Relaxed structures from a DFT study of interstitial N at the threading mixed (a+c) dislocation in AlN (P63mc)

They can include metastable forms and reference structures, such as a clean host or a free molecule. Learned potentials proposed many of the starting structures, and made any amorphous part.

The defect in the dipole's cell (Al336N337, charge +3), relaxed in r2SCAN:
673
Lattice="18.421 -18.8895 1.8583 18.7425 18.8895 -2.6399 0 0 9.9566" pbc="T T T"
N 22.886 11.662 -1.543
Al 27.471 7.254 -1.415
N 16.694 11.749 -1.443
N 19.823 11.702 -1.409
Al 25.927 9.867 -1.275
N 21.56 14.38 -1.262
N 15.327 14.51 -1.251
N 18.478 14.425 -1.205
Al 24.427 7.216 -1.083
Al 13.511 9.86 -1.147
Al 26.061 4.588 -1.045
Al 15.117 7.175 -0.996
Al 22.871 9.877 -0.998
Al 24.457 12.528 -1.019
Al 18.262 7.206 -0.88
Al 21.365 7.202 -0.91
Al 16.661 9.907 -0.923
Al 19.788 9.893 -0.881
Al 15.156 12.644 -0.863
N 20.408 17.103 -0.939
N 17.336 17.17 -0.889
Al 16.839 4.503 -0.799
Al 19.96 4.515 -0.771
Al 23.034 4.522 -0.844
Al 18.311 12.599 -0.761
Al 21.41 12.573 -0.808
Al 24.853 1.856 -0.678
Al 27.901 2.038 -0.742
Al 34.55 1.045 -0.571
Al 31.451 1.246 -0.565
Al 18.685 1.814 -0.584
Al 21.772 1.819 -0.609
Al 29.588 -0.465 -0.498
Al 20.097 15.293 -0.54
Al 17.024 15.358 -0.51
Al 26.638 -0.781 -0.401
N 31.841 4.662 -0.319
Al 18.952 18.03 -0.219
Al 9.448 0.447 -0.063
Al 33.408 3.725 -0.067
Al 28.558 -3.353 0.012
N 7.098 4.409 -0.008
Al 6.565 0.78 0.068
Al 3.516 0.875 0.087
Al 13.174 -3.682 0.225
N 28.959 4.663 0.328
N 8.83 7.087 0.299
Al 5.434 3.536 0.4
N 10.395 9.896 0.443
N 10.372 4.262 0.475
N 27.421 7.264 0.462
N 8.711 -4.661 0.625
Al 8.623 3.42 0.607
N 25.884 9.892 0.609
Al 30.317 -6.535 0.69
Al 11.757 -6.364 0.698
Al 30.524 3.927 0.746
Al 7.184 6.192 0.704
N 11.962 7.105 0.653
N 7.162 -7.268 0.786
N 26.049 4.562 0.835
N 24.406 7.216 0.803
N 13.518 9.927 0.764
Al 28.998 6.433 0.879
N 15.127 7.184 0.916
N 22.841 9.894 0.893
N 24.4 12.569 0.868
Al 10.246 -9.008 0.968
Al 10.265 -3.865 0.984
N 13.681 4.404 0.962
N 23.045 4.508 1.048
Al 10.355 6.1 1.042
N 18.267 7.208 1.023
N 21.361 7.203 0.986
Al 27.458 9.025 1.033
N 16.659 9.924 0.984
N 19.772 9.908 1.018
N 15.157 12.666 1.03
N 32.73 -1.505 1.067
N 27.962 1.956 1.134
N 16.859 4.49 1.108
N 19.977 4.504 1.129
N 18.28 12.625 1.14
N 21.365 12.603 1.087
Al 8.737 -6.407 1.195
N 5.817 -4.571 1.169
N 24.89 1.821 1.224
Al 11.929 8.938 1.2
Al 32.394 -3.289 1.278
N 34.536 1.071 1.33
N 31.47 1.365 1.311
N 12.508 1.605 1.328
N 15.613 1.758 1.31
N 18.71 1.797 1.318
N 21.802 1.8 1.292
Al 25.971 6.355 1.305
N 29.587 -0.534 1.368
Al 27.603 3.748 1.398
Al 13.558 6.237 1.42
Al 24.402 8.992 1.369
Al 13.565 11.724 1.387
N 20.018 15.327 1.358
N 16.912 15.364 1.38
N 7.798 -1.966 1.503
N 20.526 -0.909 1.521
N 23.61 -0.901 1.503
N 26.675 -0.837 1.488
Al 12.166 3.426 1.542
Al 22.924 6.307 1.543
Al 15.088 8.992 1.474
Al 22.909 11.655 1.547
N 4.735 -1.832 1.62
N 11.325 -1.332 1.632
N 14.357 -0.998 1.628
N 17.442 -0.921 1.56
Al 24.609 3.634 1.64
Al 16.721 6.299 1.601
Al 19.841 6.306 1.637
Al 18.229 9.002 1.595
Al 21.332 8.988 1.559
Al 16.713 11.708 1.635
N 22.326 -14.386 1.723
N 19.211 -14.33 1.744
Al 7.383 -3.746 1.728
N 19.237 -3.615 1.742
N 22.336 -3.618 1.715
Al 34.352 -0.734 1.727
Al 15.327 3.571 1.716
Al 21.55 3.609 1.749
Al 19.836 11.683 1.671
N 18.876 18.061 1.674
N 25.471 -3.592 1.767
Al 31.33 -0.474 1.848
N 9.419 0.482 1.797
Al 18.456 3.606 1.773
N 33.379 3.8 1.8
Al 15.291 14.442 1.77
Al 21.553 14.357 1.822
N 16.144 -14.267 1.902
N 20.928 -11.684 1.875
N 24.076 -11.74 1.931
N 22.541 -9.021 1.927
N 20.93 -6.317 1.863
N 24.053 -6.324 1.895
N 16.169 -3.636 1.853
N 28.713 -3.518 1.917
Al 23.379 0.92 1.931
Al 26.489 1.007 1.886
Al 18.468 14.388 1.871
Al 18.875 -17.958 1.989
N 17.826 -11.643 1.974
N 19.421 -8.991 1.952
N 25.683 -9.036 2.048
N 17.834 -6.309 1.95
Al 4.403 -3.639 1.995
N 6.57 0.821 1.957
Al 14.133 0.827 2.006
N 3.525 0.902 1.984
Al 17.202 0.893 1.985
Al 20.287 0.904 1.967
Al 29.611 1.442 1.962
N 16.331 -8.981 2.122
N 27.199 -6.284 2.064
N 13.147 -3.76 2.091
Al 33.062 2.025 2.096
Al 20.392 17.079 2.138
Al 20.739 -15.286 2.233
N 14.753 -11.611 2.24
N 14.769 -6.341 2.174
Al 19.014 -1.803 2.198
Al 22.094 -1.798 2.168
Al 25.185 -1.755 2.175
Al 28.298 -1.613 2.156
Al 11.178 0.516 2.18
Al 17.329 17.136 2.187
Al 17.673 -15.231 2.322
Al 15.948 -1.827 2.275
Al 9.498 -1.503 2.341
Al 6.358 -1.015 2.291
N 5.455 3.574 2.307
Al 22.466 -12.618 2.43
N 13.255 -8.969 2.437
Al 17.73 -4.506 2.442
Al 20.798 -4.507 2.362
Al 23.906 -4.501 2.374
Al 12.904 -1.97 2.39
Al 3.269 -0.917 2.362
Al 19.369 -12.57 2.459
Al 20.97 -9.901 2.509
Al 19.391 -7.198 2.515
Al 22.484 -7.215 2.482
N 30.383 -6.159 2.512
Al 27.08 -4.431 2.472
N 8.646 3.438 2.503
N 30.404 3.707 2.512
Al 16.311 -12.523 2.646
Al 17.89 -9.873 2.615
Al 24.084 -9.942 2.551
Al 25.606 -7.213 2.581
N 11.704 -6.337 2.576
Al 14.712 -4.551 2.643
N 7.214 6.215 2.611
N 11.713 -11.591 2.656
Al 27.214 -9.981 2.745
Al 16.333 -7.2 2.682
Al 8.205 1.588 2.661
Al 5.126 1.744 2.673
Al 2.054 1.814 2.689
N 10.194 -8.989 2.848
N 10.135 -3.65 2.756
Al 31.958 4.629 2.805
N 28.946 6.383 2.755
Al 14.828 -9.846 2.87
Al 28.704 -7.181 2.874
N 27.412 8.994 2.915
Al 13.281 -12.471 3.026
Al 13.286 -7.2 2.999
N 10.412 6.114 2.964
N 8.678 -6.354 3.073
Al 11.696 -4.546 3.09
Al 30.402 -4.322 3.141
N 32.143 -3.468 3.108
Al 7.1 4.364 3.056
N 11.962 8.947 3.117
N 25.924 6.315 3.191
Al 11.778 -9.84 3.256
N 27.521 3.661 3.264
N 13.583 6.235 3.329
N 24.363 8.972 3.257
N 13.561 11.744 3.286
Al 10.254 -7.238 3.44
N 12.141 3.445 3.431
Al 29.056 4.651 3.423
N 22.885 6.282 3.437
Al 8.791 7.054 3.362
N 15.096 9.005 3.384
N 22.887 11.661 3.436
N 24.552 3.591 3.531
N 16.713 6.295 3.506
N 19.814 6.294 3.536
N 18.217 9.012 3.497
N 21.308 8.985 3.455
Al 10.336 9.835 3.519
N 16.702 11.744 3.545
N 7.275 -3.658 3.593
N 34.265 -0.745 3.602
N 15.303 3.558 3.621
N 21.505 3.578 3.648
Al 10.407 4.271 3.558
Al 27.468 7.258 3.562
N 19.826 11.699 3.57
Al 8.831 -4.619 3.743
N 31.319 -0.547 3.704
N 18.422 3.585 3.676
Al 11.94 7.089 3.714
Al 25.926 9.869 3.703
N 21.564 14.379 3.715
N 15.343 14.497 3.697
N 23.338 0.882 3.833
N 26.451 0.962 3.791
N 29.558 1.296 3.842
Al 13.5 9.883 3.843
N 18.491 14.416 3.773
N 18.874 -17.936 3.888
Al 7.212 -7.248 3.884
N 4.321 -3.592 3.885
N 14.105 0.796 3.901
N 17.167 0.862 3.884
N 20.247 0.872 3.868
Al 26.058 4.587 3.931
Al 24.425 7.216 3.895
N 28.216 -1.685 4.025
N 33.025 2.053 3.977
Al 13.656 4.436 4.024
Al 15.114 7.177 3.984
Al 22.87 9.877 3.98
Al 24.457 12.529 3.959
N 20.409 17.102 4.038
N 20.75 -15.262 4.134
N 18.974 -1.836 4.096
N 22.057 -1.832 4.068
N 25.148 -1.798 4.075
Al 32.68 -1.606 4.091
N 11.156 0.55 4.054
Al 23.032 4.523 4.134
Al 18.261 7.205 4.098
Al 21.365 7.202 4.069
Al 16.659 9.903 4.053
Al 19.788 9.891 4.097
Al 15.151 12.636 4.093
N 17.341 17.159 4.088
N 17.669 -15.207 4.215
N 15.907 -1.865 4.17
N 9.435 -1.388 4.243
N 6.291 -0.958 4.192
Al 27.922 2.028 4.242
Al 16.838 4.503 4.179
Al 19.959 4.515 4.207
Al 18.314 12.595 4.217
Al 21.411 12.572 4.17
N 22.479 -12.595 4.332
Al 5.835 -4.593 4.268
N 17.687 -4.535 4.335
N 20.765 -4.532 4.26
N 23.875 -4.529 4.276
N 12.883 -2.024 4.267
N 3.198 -0.871 4.26
Al 24.85 1.859 4.305
N 19.365 -12.553 4.354
N 20.966 -9.895 4.407
N 19.367 -7.209 4.41
N 22.479 -7.225 4.384
N 27.023 -4.468 4.374
Al 34.519 1.019 4.398
Al 31.405 1.236 4.392
Al 12.508 1.666 4.4
Al 15.594 1.785 4.385
Al 18.684 1.815 4.394
Al 21.77 1.82 4.37
Al 17.038 15.348 4.444
Al 20.103 15.292 4.435
N 16.292 -12.502 4.531
N 17.868 -9.868 4.506
N 24.1 -9.933 4.457
N 25.627 -7.222 4.493
N 14.65 -4.586 4.526
Al 29.584 -0.537 4.5
Al 17.41 -17.006 4.622
N 16.291 -7.214 4.57
Al 7.747 -2.042 4.604
Al 17.419 -0.897 4.638
Al 20.494 -0.889 4.599
Al 23.566 -0.872 4.582
Al 26.625 -0.781 4.567
N 8.15 1.658 4.551
N 5.079 1.792 4.571
N 1.998 1.851 4.586
N 27.249 -9.983 4.657
Al 4.71 -1.863 4.699
Al 11.298 -1.213 4.729
Al 14.341 -0.957 4.705
N 31.904 4.728 4.661
Al 19.254 -14.357 4.828
Al 22.349 -14.415 4.798
N 14.789 -9.854 4.755
N 28.761 -7.211 4.756
Al 19.213 -3.596 4.821
Al 22.287 -3.597 4.789
Al 25.372 -3.564 4.825
Al 18.953 18.027 4.756
N 13.236 -12.493 4.901
N 13.228 -7.228 4.882
Al 20.911 -6.305 4.941
Al 16.164 -3.608 4.939
Al 9.447 0.447 4.916
Al 33.418 3.724 4.907
Al 16.215 -14.29 4.996
Al 24.064 -11.758 5.001
Al 20.941 -11.696 4.954
Al 19.429 -8.987 5.034
Al 22.526 -9.022 5.002
Al 17.835 -6.293 5.034
Al 24.011 -6.312 4.969
N 11.61 -4.627 4.958
Al 28.404 -3.362 4.957
Al 6.563 0.779 5.046
N 7.096 4.407 4.97
Al 17.865 -11.648 5.061
N 11.73 -9.866 5.136
Al 25.647 -9.048 5.113
Al 27.127 -6.261 5.133
N 30.184 -4.41 5.083
Al 3.511 0.874 5.064
Al 16.36 -8.97 5.211
Al 13.173 -3.682 5.203
Al 14.815 -11.614 5.33
N 10.194 -7.271 5.319
Al 14.79 -6.316 5.268
N 28.939 4.712 5.284
N 8.826 7.082 5.278
Al 30.315 -6.362 5.426
Al 5.433 3.535 5.379
N 27.413 7.281 5.442
N 10.375 9.881 5.434
Al 13.302 -8.971 5.532
N 10.373 4.261 5.454
N 8.711 -4.66 5.603
Al 8.622 3.419 5.585
Al 30.539 4.068 5.64
N 11.961 7.106 5.631
N 25.88 9.898 5.587
Al 11.757 -6.363 5.675
Al 7.183 6.189 5.682
Al 11.776 -11.604 5.754
N 7.162 -7.267 5.764
N 26.044 4.571 5.811
N 24.402 7.22 5.781
N 13.504 9.952 5.758
N 24.398 12.571 5.846
Al 10.244 -9.006 5.944
N 13.681 4.405 5.94
Al 28.991 6.466 5.855
N 15.122 7.19 5.895
N 22.838 9.896 5.871
Al 10.265 -3.864 5.961
N 32.71 -1.557 6.015
N 23.045 4.51 6.027
Al 10.354 6.1 6.019
N 18.265 7.21 6.001
N 21.359 7.204 5.964
Al 27.455 9.036 6.013
N 16.653 9.928 5.959
N 19.769 9.91 5.997
N 15.123 12.702 6.012
N 5.819 -4.571 6.147
N 28.025 1.98 6.131
N 16.858 4.492 6.086
N 19.977 4.505 6.107
N 18.27 12.629 6.121
N 21.361 12.604 6.066
Al 8.736 -6.406 6.173
Al 32.478 -3.322 6.248
N 24.901 1.83 6.204
Al 11.922 8.941 6.171
N 29.639 -0.855 6.299
N 34.535 1.051 6.296
N 31.451 1.321 6.294
N 12.508 1.606 6.306
N 15.613 1.759 6.288
N 18.71 1.799 6.296
N 21.803 1.802 6.271
Al 25.967 6.363 6.282
Al 24.399 8.995 6.347
Al 13.475 11.78 6.329
N 20.027 15.33 6.334
N 16.938 15.376 6.347
Al 27.604 3.773 6.36
Al 13.557 6.24 6.397
Al 15.078 9.004 6.444
N 17.347 -16.981 6.514
N 7.798 -1.966 6.481
N 17.439 -0.92 6.538
N 20.52 -0.907 6.499
N 23.596 -0.895 6.48
N 26.656 -0.815 6.461
Al 12.166 3.426 6.519
Al 22.922 6.309 6.522
Al 21.329 8.99 6.538
Al 22.907 11.657 6.525
N 4.736 -1.832 6.598
N 11.325 -1.332 6.61
N 14.356 -0.997 6.607
Al 24.61 3.639 6.619
Al 16.718 6.302 6.578
Al 19.839 6.307 6.615
Al 18.225 9.004 6.573
Al 16.697 11.705 6.606
Al 19.832 11.683 6.649
N 22.326 -14.387 6.701
N 19.211 -14.332 6.722
Al 7.383 -3.745 6.706
N 19.229 -3.613 6.72
N 22.308 -3.615 6.693
N 25.384 -3.589 6.735
Al 34.34 -0.754 6.668
Al 15.327 3.572 6.694
Al 21.55 3.611 6.728
N 18.892 18.066 6.652
N 20.926 -6.317 6.842
N 16.166 -3.634 6.832
N 28.331 -3.452 6.837
Al 31.288 -0.502 6.821
N 9.419 0.483 6.776
Al 18.455 3.607 6.751
N 33.377 3.775 6.777
Al 15.431 14.407 6.837
Al 21.558 14.358 6.801
N 16.154 -14.264 6.881
N 20.928 -11.686 6.854
N 24.074 -11.743 6.91
N 19.422 -8.991 6.931
N 22.538 -9.024 6.906
N 17.833 -6.307 6.929
N 24.041 -6.324 6.877
N 6.57 0.822 6.935
Al 20.287 0.906 6.945
Al 23.385 0.926 6.907
Al 26.52 1.024 6.853
Al 18.49 14.39 6.851
Al 18.864 -17.963 6.966
N 17.831 -11.641 6.952
N 25.678 -9.042 7.024
N 27.17 -6.273 7.047
Al 29.85 -4.415 6.998
Al 4.405 -3.639 6.972
Al 14.133 0.828 6.985
N 3.525 0.902 6.961
Al 17.202 0.894 6.963
Al 29.748 1.84 7.046
N 16.336 -8.973 7.1
N 13.146 -3.759 7.069
Al 22.085 -1.795 7.147
Al 25.166 -1.746 7.144
Al 33.067 1.992 7.052
Al 20.402 17.081 7.118
Al 20.738 -15.288 7.211
N 14.771 -11.589 7.214
N 14.77 -6.339 7.152
Al 19.01 -1.802 7.176
Al 28.237 -1.605 7.154
Al 11.178 0.516 7.158
Al 17.354 17.149 7.169
Al 17.673 -15.237 7.299
N 30.296 -6.206 7.343
Al 20.784 -4.507 7.342
Al 15.946 -1.826 7.253
Al 9.498 -1.503 7.32
Al 6.359 -1.015 7.269
Al 3.269 -0.917 7.339
N 5.455 3.574 7.285
Al 19.37 -12.572 7.437
Al 22.466 -12.62 7.409
N 13.259 -8.963 7.416
Al 17.726 -4.505 7.421
Al 23.862 -4.5 7.355
Al 12.904 -1.969 7.368
N 30.386 3.681 7.397
Al 20.968 -9.903 7.487
Al 24.08 -9.945 7.529
Al 19.389 -7.199 7.493
Al 22.478 -7.219 7.46
Al 26.914 -4.442 7.49
N 8.646 3.439 7.481
Al 16.316 -12.521 7.622
N 11.72 -11.579 7.636
Al 17.891 -9.872 7.593
Al 25.595 -7.224 7.558
N 11.704 -6.334 7.554
Al 14.711 -4.549 7.622
Al 8.205 1.589 7.639
N 7.215 6.217 7.59
Al 27.208 -9.987 7.723
Al 16.334 -7.196 7.661
N 10.135 -3.648 7.734
Al 5.126 1.745 7.651
Al 2.054 1.813 7.666
N 28.952 6.369 7.735
Al 14.835 -9.834 7.849
N 10.193 -8.984 7.825
Al 28.722 -7.184 7.806
Al 31.961 4.592 7.779
N 10.412 6.115 7.941
N 27.415 8.991 7.894
Al 13.307 -12.428 8.006
Al 13.286 -7.195 7.977
Al 7.1 4.364 8.034
N 8.677 -6.352 8.051
Al 11.696 -4.544 8.068
N 11.964 8.945 8.091
Al 11.78 -9.828 8.233
N 32.285 -3.365 8.173
N 27.529 3.671 8.234
N 25.925 6.315 8.168
N 24.364 8.972 8.236
N 13.584 6.236 8.308
Al 8.791 7.054 8.341
N 13.54 11.77 8.267
Al 10.254 -7.234 8.418
N 12.14 3.446 8.409
Al 29.065 4.65 8.427
N 22.886 6.282 8.416
N 15.104 9.005 8.354
N 21.307 8.986 8.433
N 31.022 -3.709 8.529
N 24.556 3.592 8.51
Al 10.406 4.271 8.535
N 16.715 6.295 8.483
N 19.815 6.294 8.514
N 18.216 9.014 8.475
Al 10.339 9.824 8.492
N 7.276 -3.657 8.572
N 34.311 -0.71 8.56
N 15.304 3.558 8.6
N 21.507 3.578 8.626
Al 8.831 -4.617 8.722
N 31.327 -0.541 8.698
N 18.423 3.585 8.654
Al 11.94 7.085 8.693
N 20.249 0.872 8.846
N 23.342 0.881 8.81
N 26.458 0.958 8.758
N 29.598 1.372 8.848
N 18.874 -17.939 8.865
Al 7.21 -7.244 8.863
N 4.323 -3.591 8.863
N 14.106 0.796 8.879
N 17.169 0.862 8.862
N 33.048 2.05 8.94
N 22.066 -1.833 9.048
N 11.157 0.55 9.032
Al 13.656 4.435 9.002
N 20.749 -15.262 9.113
N 15.908 -1.865 9.148
N 18.978 -1.837 9.075
N 25.167 -1.797 9.05
N 28.261 -1.662 9.051
N 17.667 -15.213 9.192
Al 5.835 -4.592 9.247
N 20.775 -4.531 9.242
N 12.883 -2.025 9.246
N 9.436 -1.388 9.222
Al 32.765 -1.446 9.172
N 6.293 -0.957 9.17
N 3.203 -0.87 9.237
N 19.364 -12.555 9.333
N 22.479 -12.593 9.31
N 17.69 -4.536 9.314
N 23.906 -4.521 9.264
N 20.966 -9.894 9.386
N 24.103 -9.929 9.436
N 19.369 -7.209 9.389
N 22.486 -7.221 9.364
N 27.108 -4.444 9.404
Al 12.508 1.666 9.378
Al 15.595 1.784 9.363
N 16.286 -12.511 9.509
N 17.866 -9.871 9.485
N 16.29 -7.217 9.55
N 25.648 -7.213 9.472
N 14.651 -4.587 9.505
N 8.152 1.659 9.529
N 5.082 1.794 9.549
Al 17.408 -17.014 9.593
N 27.249 -9.977 9.638
Al 7.748 -2.041 9.583
Al 17.422 -0.898 9.617
Al 20.498 -0.89 9.578
Al 23.576 -0.874 9.56
N 2.004 1.854 9.563
N 14.785 -9.865 9.736
N 28.814 -7.169 9.744
N 30.649 -3.669 9.741
Al 4.714 -1.863 9.678
Al 11.298 -1.213 9.708
Al 14.342 -0.957 9.684
Al 19.251 -14.359 9.805
Al 22.349 -14.414 9.776
Al 19.217 -3.597 9.8
Al 22.301 -3.596 9.771
Al 25.409 -3.548 9.828
N 13.228 -12.521 9.885
Al 20.94 -11.696 9.933
N 13.228 -7.231 9.861
Al 20.914 -6.305 9.92
Al 24.023 -6.31 9.949
N 11.61 -4.627 9.936
Al 16.166 -3.609 9.918
Al 16.21 -14.3 9.972
Al 24.065 -11.756 9.98
Al 17.861 -11.652 10.039
Al 19.428 -8.988 10.013
Al 22.527 -9.02 9.981
Al 17.836 -6.295 10.013
N 11.731 -9.872 10.113
Al 25.649 -9.042 10.096
Al 27.154 -6.256 10.122
Al 16.357 -8.975 10.191
Al 14.79 -6.317 10.247
Al 14.81 -11.628 10.315
N 10.195 -7.272 10.297
Al 13.301 -8.974 10.512
Al 11.777 -11.608 10.737
N 17.364 -16.972 11.489
